Calculated properties

We ran r²SCAN on Zn2V3N in P4132 and found that its plasmonic FOM (−Re ε/Im ε) at 633 nm is 0.03, its absorptance averaged over the solar spectrum in the opaque limit is 42 %, its luminous transmittance T_lum for a 10 nm thin film is 22 % and its mean interband ε″ (800–2500 nm) is 45.

When C18H15Cl3O2 in P-1 is calculated with r2SCAN+rVV10, the electron density-of-states effective mass is 6.5 m₀, the effective density of states in the conduction band at room temperature is 4.1e+20 cm⁻³, the energy separation to the next conduction band is 0.00 eV, the hole mass is 3.7 m₀, the density of states effective mass of holes is 5.8 m₀ and the VB effective density of states at room temperature is 3.5e+20 cm⁻³.

When InRh5Ti4 in P4/mmm is calculated with r²SCAN, the V/N is 15.1 Å3/atom.

We ran r²SCAN on In3Rh3Mg2 in Immm and found that its plasma frequency is 4.46 eV, its vF,rms is 6.37 ×10⁵ m/s, its interconnect figure of merit ρλ is 16.7 ×10⁻¹⁶ Ω m², its ωp,min is 3.29 eV, its largest principal value of ωp is 5.85 eV and its resistivity scaling figure of merit ρλ for the best axis is 9.59 ×10⁻¹⁶ Ω m².